According to HSE06 at r2SCAN's lattice, a Ca$_{\mathrm{Ga}}$-Be$_{\mathrm{Ga}}$ pair in monoclinic Ga$_{2}$O$_{3}$ (charge -1, at a 4-fold site of Ga and a 6-fold site of Ga, C1 symmetry) has an interatomic distance d_Be–O from the defect Be, averaged over 4 adjacent O atoms of 1.665 Å.